formula, symmetry, case, theory, remark, ionization energy [eV]
RbZnInAs2, C2/m, "(100) surface, 20.2 Å film", PBEsol, -, 3.74
Fr2PdH6, Fm-3m, "(110) surface, 9.6 Å film", HSE06, -, 5.54
Ti2GeO6(0 0 1) surface, P42/mnm, 4.4 Å thick, PBEsol, -, 5.07
HfGeO4(1 0 0) surface, P-421m, 4.6 Å thick, PBEsol, -, 7.75
PaCl4(0 0 1) surface, I41/amd, 9.4 Å thick, r2SCAN, -, 5.01
MgCdZn2O4, I-4m2, "(100) surface, 6.6 Å film", PBEsol, -, 4.57
GeTe, -, isolated sheet, r2SCAN, -, 4.50
RaCd2P2(1 0 0) surface, I4/mmm, 8.5 Å thick, HSE06, -, 3.78
NaO, Immm, "(100) surface, 12.5 Å film", vdW-DF-C09, -, 2.89
ZrPt2Se5Te, Cm, "sheet, 2 layers", r²SCAN+D3(BJ), doubtful, 5.22
Ag2SnSTe2(1 0 0) surface, Cmc21, 13.2 Å thick, rev-vdW-DF2, -, 4.98
ScInZnSe3(1 1 0) surface, Cmcm, 3.7 Å thick, PBEsol, -, 4.81